Calculated properties

Q: What does r²SCAN give for WNi2Cu [P4/mmm]?
A: The CIE L* is 82, the CIE 1976 a* coordinate is 3, the CIELAB b* is 7 and the C*ab is 7.

Q: What does r2SCAN+rVV10 give for YbMn2Sb2 [P-3m1]?
A: The worst-axis resistivity scaling figure of merit ρ0 × λ is 490 ×10⁻¹⁶ Ω m².

Q: What does r²SCAN give for La2IrIn [P4/mmm]?
A: The average atomic basin volume of lanthanum from Bader analysis is 22.8 Å3, the average atomic basin volume of iridium from Bader analysis is 27.8 Å3 and the average atomic basin volume of indium from Bader analysis is 35.4 Å3.

Task: estimate the r²SCAN result for the 119Sn Mössbauer spectrum of YCoSn2 [P-1].
Answer: ⟨δ⟩ relative to CaSnO3 or SnO2 1.82 mm/s